{"formula": "tetragonal PbTiO3", "sg": "P4mm", "case": "Ta on Ti's site, with the pure elements as reservoirs", "xc": "hybrid DFT (HSE06)", "remark": "a hybrid suits this metal reservoir poorly; not checked against measurements", "defect formation energy E^f for a mid-gap Fermi level [eV]": 0.11}
{"formula": "rhombohedral LiNbO3", "sg": "R3c", "case": "Au interstitial, Δμ_i = 0 for all elements, relative to the elemental phases", "xc": "r2SCAN with HSE06 band edges", "remark": "a lower state may be missing; the guest may have taken a host atom's site; not checked against measurements", "defect formation energy E^f for a mid-gap Fermi level [eV]": 3.33, "lowest-formation-energy charge state at midgap [e]": 1}
{"formula": "ordered ZnSe0.25S0.75", "sg": "P-43m", "case": "B dopant on a Se site, chemically ordered alloy, elemental reservoirs (Δμ_i = 0 for all species)", "xc": "r2SCAN with HSE06 band edges", "remark": "not checked against measurements", "defect formation energy E^f for a mid-gap Fermi level [eV]": 5.77, "lowest-formation-energy charge state at midgap [e]": -1}
{"formula": "cristobalite-like GeSe2", "sg": "I-42d", "case": "Er on Ge's site, with the pure elements as reservoirs", "xc": "rev-vdW-DF2 with HSE06 band edges", "remark": "not converged with the cell's size; the guest's 4f shell is frozen; not checked against measurements", "defect formation energy E^f for a mid-gap Fermi level [eV]": -2.30, "lowest-formation-energy charge state at midgap [e]": -1}
{"formula": "ordered Ga0.875Al0.125As", "sg": "F-43m", "case": "C interstitial, chemically ordered alloy, elemental reservoirs (Δμ_i = 0 for all species)", "xc": "rev-vdW-DF2 with HSE06 band edges", "remark": "a lower state may be missing; not checked against measurements", "defect formation energy E^f for a mid-gap Fermi level [eV]": 4.63, "lowest-formation-energy charge state at midgap [e]": 0.00}
{"formula": "orthorhombic Sb2S3", "case": "Si dopant on a Sb site, 4c Wyckoff site, 5 S neighbors at an average of 2.70 Å, chemical potentials referenced to the elemental phases (Δμ_i = 0)", "xc": "rev-vdW-DF2 with HSE06 band edges", "remark": "not checked against measurements", "defect formation energy E^f for a mid-gap Fermi level [eV]": -0.01, "lowest-formation-energy charge state at midgap [e]": 1}
{"formula": "zincblende CdTe", "case": "O dopant on a Te site, Δμ_i = 0 for all elements, relative to the elemental phases", "xc": "r2SCAN+rVV10 with HSE06 band edges", "remark": "not checked against measurements", "defect formation energy E^f for a mid-gap Fermi level [eV]": -0.29, "lowest-formation-energy charge state at midgap [e]": 0.00}
{"formula": "ordered Mg0.75Cd0.25Te", "sg": "P-43m", "case": "Sc dopant on a Cd site, chemically ordered alloy, elemental reservoirs (Δμ_i = 0 for all species)", "xc": "hybrid DFT (HSE06)", "remark": "a hybrid suits this metal reservoir poorly; not checked against measurements", "defect formation energy E^f for a mid-gap Fermi level [eV]": -1.24, "lowest-formation-energy charge state at midgap [e]": 1, "defect formation energy at the valence band maximum (q = +1) [eV]": -2.61, "defect formation energy at the valence band maximum (q = 0) [eV]": -0.47}
{"formula": "cubic Dy2O3", "case": "Au dopant on a Dy site, Wyckoff 24d, CN = 6 (O), d_avg = 2.28 Å, μ_i = μ_i(elemental phase)", "xc": "r2SCAN with HSE06 band edges", "remark": "the guest's 4f shell is frozen; not checked against measurements", "defect formation energy E^f for a mid-gap Fermi level [eV]": 10.18, "lowest-formation-energy charge state at midgap [e]": 0.00}
{"formula": "cubic SrTiO3", "case": "Au dopant on a Ti site, Δμ_i = 0 for all elements, relative to the elemental phases", "xc": "rev-vdW-DF2 with HSE06 band edges", "remark": "not checked against measurements", "defect formation energy E^f for a mid-gap Fermi level [eV]": 10.76, "lowest-formation-energy charge state at midgap [e]": 1}
{"formula": "fluorite CaF2", "case": "Ag interstitial, Δμ_i = 0 for all elements, relative to the elemental phases", "xc": "rev-vdW-DF2 with HSE06 band edges", "remark": "a lower state may be missing; not checked against measurements", "defect formation energy E^f for a mid-gap Fermi level [eV]": 3.37, "lowest-formation-energy charge state at midgap [e]": 1}